DFT results

At the DFT (PBEsol) level, the (100) surface of CeRuPO in P4/nmm, No. 129 (thickness t = 7.9 Å) (remark: doubtful) shows a density of states within about 0.2 eV of the Fermi level of 1.345 states/eV per atom.

According to DFT (PBEsol), Al4SbP3 in P-43m, No. 215 has an energy of mixing from AlP and AlSb in the F-43m structure of 59.38 meV/atom.